We ran r2SCAN + spin-orbit coupling on ZnH4C4O4 [C2] and found that its valence spin splitting is 0.00 meV and its conduction spin splitting is 1 meV. When RbNa2BiCl6 [R3] is calculated with r2SCAN + spin-orbit coupling, the valence spin splitting is 22 meV, the conduction spin splitting is 26 meV and the conduction spin splitting coefficient α is 0.16 eV Å. When CsNaTlAs [Imm2, #44] is calculated with r2SCAN + spin-orbit coupling, the valence spin splitting is 23 meV and the conduction spin splitting is 36 meV. When C14H12N4PbS2 [Pc] is calculated with r2SCAN + spin-orbit coupling, the valence spin splitting is 0.00 meV, the conduction spin splitting is 34 meV and the conduction spin splitting coefficient α is 0.24 eV Å. When Y4Zr3O12 [P-1, #2] is calculated with r2SCAN + spin-orbit coupling, the valence spin splitting is 0.00 meV, the valence spin splitting coefficient α is 0.00 eV Å, the conduction spin splitting is 0.00 meV and the conduction spin splitting coefficient α is 0.00 eV Å. We ran r2SCAN + spin-orbit coupling on UH8C14O6 [C2/m, #12] and found that its valence spin splitting is 0.00 meV, its valence spin splitting coefficient α is 0.00 eV Å, its conduction spin splitting is 0.00 meV and its conduction spin splitting coefficient α is 0.00 eV Å. When Ruddlesden–Popper KLaTiO4 is calculated with r2SCAN + spin-orbit coupling, the valence spin splitting is 0.00 meV, the valence spin splitting coefficient α is 0.00 eV Å, the conduction spin splitting is 0.00 meV and the conduction spin splitting coefficient α is 0.00 eV Å. When CsNaU2O7 [P4/mmm, #123] is calculated with r2SCAN + spin-orbit coupling, the valence spin splitting is 0.00 meV, the valence spin splitting coefficient α is 0.00 eV Å, the conduction spin splitting is 0.00 meV and the conduction spin splitting coefficient α is 0.00 eV Å. We ran r2SCAN + spin-orbit coupling on BaSn2S3 [C2/c, #15] and found that its valence spin splitting is 0.00 meV, its valence spin splitting coefficient α is 0.00 eV Å, its conduction spin splitting is 0.00 meV and its conduction spin splitting coefficient α is 0.00 eV Å. We ran r2SCAN + spin-orbit coupling on Ta2CoIrSn2 [Pm, #6] and found that its valence spin splitting is 8 meV, its valence spin splitting coefficient α is 0.06 eV Å, its conduction spin splitting is 14 meV and its conduction spin splitting coefficient α is 0.23 eV Å. We ran r2SCAN + spin-orbit coupling on SrCuScTe3 [P21/m, #11] and found that its valence spin splitting is 0.00 meV, its valence spin splitting coefficient α is 0.00 eV Å, its conduction spin splitting is 0.00 meV and its conduction spin splitting coefficient α is 0.00 eV Å. We ran r2SCAN + spin-orbit coupling on KTlSb2O4 [C2, #5] and found that its valence spin splitting is 14 meV, its conduction spin splitting is 110 meV and its conduction spin splitting coefficient α is 0.47 eV Å. We ran r2SCAN + spin-orbit coupling on Pb3O2(TeO3) [Cmc21, #36] and found that its valence spin splitting is 0.00 meV and its conduction spin splitting is 56 meV. When Cs2KMg2F7 [I4/mmm, #139] is calculated with r2SCAN + spin-orbit coupling, the valence spin splitting is 0.00 meV, the valence spin splitting coefficient α is 0.00 eV Å, the conduction spin splitting is 0.00 meV and the conduction spin splitting coefficient α is 0.00 eV Å. We ran r2SCAN + spin-orbit coupling on Ca4Ta2O9 [P63/m] and found that its valence spin splitting is 0.00 meV, its valence spin splitting coefficient α is 0.00 eV Å, its conduction spin splitting is 0.00 meV and its conduction spin splitting coefficient α is 0.00 eV Å. When Pb2Mg(BO3)2 [C2/m, #12] is calculated with r2SCAN + spin-orbit coupling, the valence spin splitting is 0.00 meV, the valence spin splitting coefficient α is 0.00 eV Å, the conduction spin splitting is 0.00 meV and the conduction spin splitting coefficient α is 0.00 eV Å.